Computed values

Formula & Symmetry & System & Functional & Remark & Result \\
\hline
Rb$_2$V$_2$BrCl$_5$ & No. 38 & - & GGA-PBEsol & not the ground state & Hill-averaged shear modulus G$_H$ 7.52 GPa; Hill-averaged Young's modulus 20.12 GPa; ν (Hill average) 0.339; longitudinal acoustic velocity (polycrystalline average) 2.950 km/s; v$_t$ (polycrystal) 1.457 km/s; θ$_D$ from elastic constants 166.9 K \\
YSc2InN4 & Pmmm & +1.5% biaxial strain in the (010) plane & r²SCAN & - & calculated lowest direct bandgap 1.056 eV \\
Cd2MnS3 & P63mc & +3% biaxial strain in the (11-20) plane, other dimensions held & PBE0 & not the ground state & maximum atom-resolved spin moment 4.554 Bohr magnetons \\
YNi3Ga2 & Cmmm & - & GGA-PBEsol & - & longitudinal acoustic velocity (polycrystalline average) 5.415 km/s; v$_t$ (polycrystal) 2.869 km/s; θ$_D$ from elastic constants 392.9 K \\
NaCaBi & No. 216 & - & MS0 & - & m$_e$* 0.13 m_e \\
NaBiF4 & I41/amd & - & HSE & - & ΔH$_f$ -2.61 eV atom⁻¹ \\
MgZrIrCo & F-43m & -1.5% biaxial strain in the (110) plane & GGA-PBEsol & without LO-TO splitting & ω$_{max}$(Γ) 330 cm⁻¹ \\
In$_4$Se$_3$S & No. 160 & - & MS1 & doubtful: it includes the strain energy of another functional's geometry & ΔH$_f$ -0.52 eV atom⁻¹ \\